Simulation summary

formula & symmetry & functional & remark & energy of mixing from ErAu2Sn and ErRu2Sn in the Fm-3m structure [meV/atom] \\
\hline
ErRuAuSn & I-4m2 & HSE06 & doubtful: the cell and its end members may not have kept one structure & 208.5 \\